DFT results

Formula; Space group; System; Method; Remark; Result
Pt4Cu3Al3; P3m1; (11-20) facet, 8.3 Å film; PBEsol; -; surface energy σ 1.53 J m-2
Ba2Au; Fd-3m; -; SevenNet-0 (machine-learned potential); -; V/N 53.5 Å³ per atom
CsRbCa2H6; Fm-3m; -; RPA@r2SCAN; -; enthalpy of formation -0.51 eV per atom
BaYCuTe3; Cmcm; As substitutional on Te (6-fold site), 1 in 18; r2SCAN; doubtful; energy of substitution 1.44 eV
Ag2CdSiS3Se; Cm; (010) surface, 7.8 Å film; MS0; -; IP 6.16 eV
GaAl3N4; P21; Si substitutional on Ga, 1 in 4; HSE06; doubtful: it includes the strain energy of another functional's geometry; energy of substitution 1.62 eV
In5AsSb4; Cm; neutral In on the Sb site (site 3 of 4), 30-atom cell, from the pure elements; r2SCAN; doubtful; E_f 1.51 eV
LaYAsSb; R3m; neutral Y-on-La antisite, 28-atom cell, from the pure elements; r2SCAN; -; E_f 0.23 eV
ScNi4Au; F-43m; Zn substitutional on Ni, 3.12% Zn; r2SCAN; -; near-Fermi-level density of states (DOS, window half-width ≈ 0.4 eV) 0.966 states/eV per atom
CaPt3B; P-6m2; neutral O interstitial defect, 30-atom cell, from the pure elements; HSE06; doubtful: it includes the strain energy of another functional's geometry; E_f -0.16 eV
TiAg; -; slab cut parallel to the (101) plane, about 14 Å thick, with Au for the outermost Ag; LDA; -; near-Fermi-level density of states (DOS, window half-width ≈ 0.2 eV) 0.782 states/eV per atom
Zr2Ag3; P4/nmm; -; PBEsol; without LO-TO splitting; highest optical phonon frequency at Γ 219 cm^-1